Compound & Space group & Theory & Result \\
\hline
CaCeAg2Br8 & P2/m, #10 & r²SCAN+rVV10 & b-axis hole effective mass 0.82 m0; m*h (16° off [101]) 7.9 m0; m*h (13° off [10−1]) 43 m0 \\
ZnC6H2O4N2·2H2O & P-1 & r²SCAN+rVV10 & hole effective mass at 3 degrees from the crystallographic c direction 0.95 m0; mh* (13° from b) 5.2 m0; hole effective mass perpendicular to the bc plane 9.5 m0 \\
KTl2Cl4 & C2/m & r²SCAN+rVV10 & b-axis hole effective mass 1.2 m0; m* of holes at 8° from the normal to (001) 2.7 m0; m* of holes at 8° from the a-axis 45 m0 \\
C8H6O6Pb & P-1, #2 & r²SCAN+rVV10 & m*h (8° off [110]) 4.9 m0; hole effective mass at 6 degrees from the crystallographic c direction 12 m0 \\
C26H20N2O8 & P-1, #2 & r²SCAN+rVV10 & hole effective mass along a 1.2 m0 \\
In2GaAs3 & I-4m2 & r²SCAN+rVV10 & hole eff. mass (ab plane) 0.33 m0; hole effective mass along the c axis 0.41 m0 \\
C4H12CuN8 & P-1, #2 & r²SCAN+rVV10 & m* of holes at 11° from the a-axis 11 m0; hole effective mass at 18 degrees from the crystallographic c direction 29 m0 \\
BaYAgSe3 & P21/m, #11 & r²SCAN+rVV10 & b-axis hole effective mass 0.37 m0; mh* (11° from a*) 1.9 m0; hole effective mass at 11 degrees from the crystallographic c direction 5.5 m0 \\